Calculated properties

theta-Al2O3 in C2/m, vacancy of O, on the O site with 3 Al neighbours at a mean 1.83 Å, net spin 1 μB at charge +1 and 0 μB at charge 0, in a metastable form at charge 0 by DD-r2SCAN (remark: one charge is never the lowest (negative U); such barriers missed their lab check, and real ones can be far lower) → classical activation energy for electron capture at charge +1, from the CC diagram 1.13 eV, Marcus barrier for electron capture in charge state +1 0.83 eV, classical hole capture barrier at charge 0 from the configuration coordinate diagram 1.37 eV, activation barrier for capture of a hole at charge 0, Marcus model 1.37 eV
a-HfO₂ (6.7 F/nm²), F atom (bonded to Hf of the surface) of reacted F2 (split into 2 × F (on Hf)), coverage = 0.84/nm2 by PBEsol ΔSCF on r2SCAN+rVV10 geometries (remark: not checked against measurements; one small patch, and a learned potential made the glass; the surface is metastable, as it has a lower form; other products may be lower) → BE(F 1s) − BE(F 1s, F bonded to F in F₂ gas) -7.65 eV
gas-phase abstraction by CH₃ from Ni(dmap)2, giving Ni(CH₃N(CH₃)CH₂CH(CH₂)O)(dmap) and CH₄, dmap: 1-dimethylamino-2-propoxide by transition-state theory with Eckart tunneling on ωB97M-V//ωB97X-D3(BJ) (remark: not checked against measurements) → log10 of the per-collision reaction probability at 100 °C in the high-pressure limit -10.4, log10 of the per-collision reaction probability at 200 °C in the high-pressure limit -9.3, log10 of the per-collision reaction probability at 300 °C in the high-pressure limit -8.5, log10 of the per-collision reaction probability at 400 °C in the high-pressure limit -7.8
a-SiO₂ with F (reconstructed), one impact of a neutral 25 eV Kr atom, impinging along the normal, aimed 0.1 Å from the highest Si, with the line 0.89 Å from an F atom 0.8 Å over the top and 0.10 Å from an Si atom 0.4 Å under the top, surface at 0 K by r2SCAN molecular dynamics (remark: the total energy wasn't well conserved; one trajectory, not a mean; a learned potential made the glass) → peak recoil kinetic energy of any single O atom in the slab 1.46 eV, peak recoil kinetic energy of any single Si atom in the slab 1.84 eV, peak recoil kinetic energy of any single F atom in the slab 7.85 eV
AlN, scandium-on-aluminum substitution complexed with a sulfur-on-nitrogen substitution (ScAl–SN), charge 0, spin 1/2, about Cs symmetry, nucleus: Al with 3 N at 1.85 to 1.87 Å and 1 S at 2.19 Å, 3.8 Å from the atom with the most spin by HSE06 (remark: the isotropic part lacks core polarization) → ²⁷Al Fermi contact coupling A_iso 52.8 MHz, ²⁷Al anisotropic hyperfine constant b (A∥ = a + 2b) 3.41 MHz
untwisted (0°) bilayer of MgBr₂ atop HfSe₂ with the bottom-to-top stacking sequence AbC BcA, registry given bottom first, anions in caps, strained to a shared lattice constant a by HSE06-D3(BJ) on r2SCAN+rVV10 geometries (remark: not checked against measurements; sensitive to the layer spacing, which this method didn't relax) → E_rel (reference: AbC AbC stacking) 13.06 meV per unit cell
amorphous In-Ga-Zn-O (In:Ga:Zn = 5:1:3), O atom (bonded to 3 In; 2.70 Å from the defect) at an O vacancy holding two H (charge 0; as two H on metals; the missing O was bonded to 2 In and 2 Zn; nearest metals In at 2.1 Å, Zn at 2.3 Å, In at 2.4 Å, Zn at 2.6 Å and Zn at 3.7 Å) by r²SCAN (remark: not checked against measurements; a learned potential made the glass; with the core hole its sign may differ) → O 1s XPS binding energy shift (initial-state approximation) referenced to the mean of all O sites in the defect-free film -0.56 eV, O 1s binding energy shift in the initial-state approximation, relative to the same atom without the defect -0.21 eV
Mo2N in I41/amd, free-standing 1.12 nm thick (101) film, 18 atomic layers, both faces Mo-terminated and cut 0.94 Å above the next Mo/N layer, 300 K, current along [1-1-1] by PBEsol on rescaled r2SCAN geometries (remark: not checked against measurements) → ballistic conductance normalised to width 6.04 G₀/nm, ballistic conductance per unit area 0.419 ×10¹⁵ S/m², ballistic conductance per unit area normalised by its bulk value 0.454, conductivity relative to bulk at the same constant relaxation time 0.213
ZrO₂ + 6.25 at.% Sn (cation basis), orthorhombic Pbca, antipolar, coherent with the (001) plane of the polar phase at +2% biaxial strain, in its own most stable orientation, one SQS supercell (Zr₃₀Sn₂O₆₄) by HSE06 on r2SCAN+rVV10 geometries (remark: not checked against measurements) → energy referenced to the polar Pca21 film 5.2 meV per formula unit
amorphous In-Ga-Zn oxide (In:Ga:Zn = 2:1:2), O atom (neighbours Ga at 1.79 Å (which has 3 O), Zn at 1.91 Å (4 O), In at 2.15 Å (5 O); 2.91 Å from the defect) at an O vacancy with one H 3.8 Å away (charge 0; as H on metal; the missing O was bonded to 2 In and 1 Zn; the metals nearest to the vacant site are Zn at 1.6 Å, Ga at 1.8 Å, Zn at 2.2 Å, Zn at 3.1 Å and In at 3.1 Å) by LAK on r2SCAN geometries (remark: a learned potential made the glass; this form is never the stable one in HSE06) → integrated s spin density within the atom's PAW sphere 0.005 electrons, p-orbital spin population in the atom's PAW sphere 0.068 electrons
gaseous MoCp(CO), name: carbonyl(cyclopentadienyl)molybdenum by PBE0-D3(BJ)//ωB97X-D3(BJ) (remark: a ground state's spin is unsure) → adiabatic electron affinity (AEA) 0.77 eV
GaN, sulfur-on-nitrogen substitution complexed with a manganese-on-gallium substitution (SN–MnGa), charge 0, spin 5/2, about Cs symmetry, nucleus: Ga with 4 N at 1.90 to 1.96 Å, 3.22 Å from the atom with the most spin, mean of 2 alike by DD-PBE0 on HSE06 geometries (remark: the isotropic part lacks core polarization) → Fermi contact term for ⁶⁹Ga 12.7 MHz, Ga-69 dipolar hyperfine constant A_dip (A∥ = A_iso + 2A_dip) 0.71 MHz
the gas-phase reaction HCl + Si(NH2)(OSiH3)3 → NH3 + SiCl(OSiH3)3, second reactant: a molecular model of an amino group on oxide; surface modeled: silicon oxynitride by ωB97M-V//ωB97X-D3(BJ) (remark: not checked against measurements) → reaction Gibbs energy ΔrG at 100 °C and 1 bar -28.7 kJ mol⁻¹, reaction Gibbs energy ΔrG at 200 °C and 1 bar -27.9 kJ mol⁻¹, reaction Gibbs energy ΔrG at 300 °C and 1 bar -26.9 kJ mol⁻¹, reaction Gibbs energy ΔrG at 400 °C and 1 bar -25.6 kJ mol⁻¹
vitreous HfSiO₄, reaction Si-O + NH3 → Si-NH2 + H-O of one molecule with one Si-O bond, one bond chosen as representative, 1.62 Å long, coordination 4 O at the attacked Si and 2 Si at the leaving O, angle at that O 138° by rev-vdW-DF2 on r2SCAN+rVV10 geometries (remark: barely checked against measurements; a learned potential made the glass; other bonds change too; probably about 0.2 eV too low, to judge by coupled cluster on molecules; the search is unsure in glasses with a metal; includes the molecule's move from another atom, where it may react more easily) → transition-state energy above the molecule's lowest state beside the bond 2.24 eV
NiSi(010) (clean surface, Pnma indexing, b = shortest axis), Cl atom (in Cl4W; bonded to W, and to Ni of the surface; Cl-W 2.31 Å, Cl-surface Ni 2.29 Å) of reacted WCl5 (split into Cl4W (on Ni and Si) and Cl (on Si)), coverage = 0.89/nm2 by r2SCAN+rVV10 (remark: the thin slab distorts; the surface is metastable, as it has a lower form; other products may be lower) → vertical offset Δz from the highest non-H atom of the pre-adsorption surface 2.5 Å
the aqueous cleavage of the Si-N bond of SiF3-NHSiH3 (a cluster model of silicon nitride) by H3PO4, no further explicit waters, etchant at 1 mol/L, associative path by ωB97M-V/C-PCM//B3LYP-D4 (remark: this method missed its lab check; the change with temperature is unreliable; ωB97M-V's Si-N barriers are far below those from measured etch rates) → log10 of the reaction rate per bond in 1/s from the Eyring equation at 80 °C with 1 M etchant 6.8, log10 of the reaction rate per bond in 1/s from the Eyring equation at 160 °C with 1 M etchant 6.4
B diffusion along the Σ9 (221)[1-10] symmetric tilt grain boundary in bcc W by GGA-PBEsol (remark: the same calculation in r2SCAN missed its lab check) → Em(B_i) along [11̄0] 1.22 eV, Em(B_i) along [114̄] 2.30 eV
protonolysis reaction Ta(CH₃O)₂(NH₂)₃(g) + NH₃(g) → Ta(CH₃O)(NH₂)₄(g) + CH₃OH(g) by transition-state theory with Eckart tunneling on PW6B95-D3(BJ)//ωB97X-D3(BJ) (remark: the same calculation in ωB97M-V missed its lab check on rates) → log₁₀[k∞(100 °C)/(cm³ molec⁻¹ s⁻¹)] -22.4, log₁₀[k∞(200 °C)/(cm³ molec⁻¹ s⁻¹)] -20.7, log₁₀[k∞(300 °C)/(cm³ molec⁻¹ s⁻¹)] -19.5, log₁₀[k∞(400 °C)/(cm³ molec⁻¹ s⁻¹)] -18.6
gaseous Al(acac)Cl2, 10 Pa in 100 Pa of N2, acac: acetylacetonate by unimolecular rate theory on r2SCAN-D4//PBE0-D3(BJ) (remark: the same calculation in ωB97M-V missed its lab check on main-group rates; faster routes may be missing) → upper bound on the total one-step unimolecular decomposition rate constant, as log10(k/s⁻¹), at 100 °C -28.9, upper bound on the total one-step unimolecular decomposition rate constant, as log10(k/s⁻¹), at 200 °C -18.2, upper bound on the total one-step unimolecular decomposition rate constant, as log10(k/s⁻¹), at 300 °C -11.3
adsorbed MoBr₄ reacting with adsorbed Si to give adsorbed MoBr₃ plus adsorbed SiBr on the Si-terminated (112) surface of tetragonal MoSi₂ precovered with 16.9 Si per nm², surface cell area 1.24 nm² by rev-vdW-DF2 (remark: this method missed its lab check on clean surfaces' barriers; the surface itself rearranges; the layer rearranges into a lower form than its reference; an adsorbed state may be short-lived; the layer has a lower arrangement that the search missed) → transition-state energy relative to the separately adsorbed reactants 0.39 eV
Mn on an interfacial Si site (coincidence interface, Si-terminated CoSi₂(111) / N-terminated WC-type TaN(0001)), substituting for Si 0.5 Å from the interface plane, one solute atom per 0.86 nm², matched at 7:12 surface cells, rotated by 10.9°, TaN strained by -2.2% and -2.2% by r²SCAN (remark: not checked against measurements; an idealized interface, with no sites tried inside the TaN; a lower structure may exist; the clean interface may be only metastable) → E_seg vs. substitutional solute in bulk CoSi₂ (E_seg < 0: segregation favored) -0.55 eV
reaction Co(iPr-amd)2* → Co(CH3CH(CH2)NC(CH3)NCH(CH3)CH3)(iPr-amd)* + H* on Co/Si-terminated CoSi(100) precovered with 10.2 H per nm², 1.56 nm² cell, iPr-amd: N,N'-diisopropylacetamidinate by rev-vdW-DF2 (remark: this method missed its lab check on clean surfaces' barriers) → transition-state level on the energy profile, with the gas-phase reactant as zero -1.61 eV
Sr+Nb co-substituted Hf₀.₅Zr₀.₅O₂ with the tetragonal P42/nmc structure (cation-site fractions: 6.25% Sr, 12.5% Nb), zero stress, one Hf₁₃Zr₁₃Nb₄Sr₂O₆₄ special quasirandom structure (SQS) by GGA-PBEsol (remark: the same calculation in r2SCAN+rVV10 missed its lab check; the tetragonal cell is distorted, and is tetragonal only on average) → energy above the polar orthorhombic phase (Pca2_1) 10.9 meV per formula unit
hydroxylated (111) surface of bixbyite-type Y₂O₃, bearing 3.1 bridging OH groups per square nanometre, reaction O-H* + SiH3(NiPr2) → O-SiH3* + HNiPr2 (first ligand exchange), 1.94 nm² surface cell by ωB97M-V//r2SCAN+rVV10 (remark: r2SCAN+rVV10 missed its lab check on barriers; a higher saddle may lie on the way; the path ends above the lowest product, and the step's own rise may be far lower) → ΔE‡_overall, largest rise from any state to a subsequent one, desorption step included 1.29 eV
amorphous InGaZnO₄ slab bearing 6.9 OH per square nanometer of surface, band of the antisymmetric Si-Cl stretch of Cl bonded to Si (3 modes per cell) at the reacting site before the step O-H* + O-Si(SiCl3)Cl2* → (O)2Si(SiCl3)Cl* + HCl (earlier: Si2Cl6 binds at O-H and loses Cl as HCl; SiCl3 = trichlorosilyl), cell area 1.2 nm² by GGA-PBEsol (remark: not checked against measurements; one small patch, and a learned potential made the glass; rough, from few k-points) → in-plane infrared intensity Ix + Iy per cell 310 km/mol
polar Pca2₁ ZrO₂ with cation-site fractions of 12.5% Sc and 6.25% Mo, zero stress, single Zr₂₆Sc₄Mo₂O₆₄ SQS, single domain, axis 1 ∥ long axis, axis 3 ∥ P (fluorite reference) by HSE06 (remark: not checked against measurements) → d33,f (clamped film, along c) -5.81 pm/V
protonolysis reaction WH₃Cl₂(g) + H₂(g) → WH₄Cl(g) + HCl(g) by collision-limit rate theory on PW6B95-D3(BJ)//ωB97X-D3(BJ) (remark: the same calculation in ωB97M-V missed its lab check on rates; no saddle was found, and the real rate may be far lower; a second search found a slower path, over a saddle; strong spin-orbit coupling is left out) → common logarithm of an upper bound on the second-order rate coefficient in cm³ molecule⁻¹ s⁻¹ at 100 °C in the infinite-pressure limit -28.3, common logarithm of an upper bound on the second-order rate coefficient in cm³ molecule⁻¹ s⁻¹ at 200 °C in the infinite-pressure limit -23.9, common logarithm of an upper bound on the second-order rate coefficient in cm³ molecule⁻¹ s⁻¹ at 300 °C in the infinite-pressure limit -21.1, common logarithm of an upper bound on the second-order rate coefficient in cm³ molecule⁻¹ s⁻¹ at 400 °C in the infinite-pressure limit -19.1
Ti–O cleavage reaction Ti(OSiH₃)₂(OH)–OSiH₃ + H₂O₂ in water (titanium silicate cluster model, O–O bond unbroken), 3 additional explicit H₂O, etchant at 1 mol L⁻¹, path starting with binding of the new group at the metal center by r2SCAN-D4/SMD//B3LYP-D4 (remark: this method missed its lab check; includes the metal's uptake of water; the metal may hold too few waters; forms with a further bridge, which can be much lower, were left out) → ΔG of the reactant complex vs. separated reactants (25 °C) 9.0 kJ mol⁻¹, free energy of the Ti–O bond-forming transition state TS1 relative to the isolated reactants at 25 °C 21.5 kJ mol⁻¹, ΔG of the first intermediate (bond unbroken, new non-aqua ligand on the metal) vs. separated reactants at 25 °C 16.8 kJ mol⁻¹, Gibbs free energy of TS2 (3 H transfers) relative to the separated reactants at 25 °C 19.5 kJ mol⁻¹, relative free energy of the bond-intact second intermediate bearing a new non-aqua ligand on the metal (25 °C, sum of isolated reactants set to zero) -12.8 kJ mol⁻¹, TS3 Gibbs energy vs. free reactants (2 H transfers, 25 °C) -7.3 kJ mol⁻¹
a Si vacancy with added H near the interface of pseudomorphic Si0.75Ge0.25 on Si(001), 3.4 Å into the Si from interface 1 by HSE06 (remark: one site in one model) → net spin moment, q = +1 0.00 Bohr magnetons, minimum bond length at the H atom (H–Si bond), charge state +1 1.481 Å, IAO partial charge on H (charge state +1) -0.09 e
β-Si₃N₄, carbon-on-silicon substitution complexed with a boron-on-silicon substitution (CSi–BSi), M_tot = 1 μ_B at q = 0, M_tot = 0 μ_B at q = -1, metastable state at q = -1 by r²SCAN (remark: the pair isn't bound at some charges; such barriers missed their lab check, and real ones can be far lower) → classical activation energy for electron capture at charge 0, from the CC diagram 2.41 eV
thermal ALD of TiN on N/Ti-terminated TiN(100) from Ti(CH3)2Cp2, then N2H4, doses: 10 Pa for 2 s then 100 Pa for 10 s, with 5 s purges by a mean-field microkinetic model on rev-vdW-DF2 (worse than guessing on published processes) (remark: this model missed its lab check; the model lacks some of a nitride's states, so a lack of growth may be false; the model has no sink for the precursor's carbon, so any that stays limits growth; no growth of TiN; that may be false, as this functional puts deposition too far uphill) → net N loading per cycle at T = 100 °C 0.00 atoms/nm², net Ti loading per cycle at T = 100 °C 0.00 atoms/nm², net N loading per cycle at T = 200 °C 0.00 atoms/nm², net Ti loading per cycle at T = 200 °C 0.00 atoms/nm², net N loading per cycle at T = 300 °C 0.11 atoms/nm², net Ti loading per cycle at T = 300 °C 0.11 atoms/nm²
amorphous indium zinc oxide with an atomic In:Zn ratio of 5:1, In atom (with a share of the trapped electrons; neighbours O at 2.13, 2.14 and 2.15 Å; nearest metal Zn at 2.65 Å; 4.02 Å from the defect) at interstitial H (charge -1; as a hydroxyl; nearest metals In at 2.5 Å, In at 2.6 Å, In at 2.6 Å, In at 2.8 Å and In at 2.9 Å) by r²SCAN (remark: such values missed their lab check, which had only other elements; a learned potential made the glass; it may ionize in a larger cell; metals trap two of the electrons, and in HSE06 such forms are almost never as stable as charge +1) → ¹¹⁵In quadrupolar coupling constant C_Q -318 MHz, EFG tensor asymmetry 0.36